At the PBEsol (partly with r²SCAN force constants) + T-matrix and Boltzmann transport level, interstitial Ni in α-Ga2O3 [R-3c] (charge +2, 2 unpaired electrons, no free-carrier scattering, 1e20 defects/cm³, averaged over directions) (remark: the same calculation in r2SCAN missed its lab check on dopants that give free carriers; the defect's scattering is probably a little low; leaves out scattering by the defect's spin or reorientation) shows a reduction of the lattice thermal conductivity at 300 K of 19 % and an added thermal resistivity at 300 K of 15 m K/kW.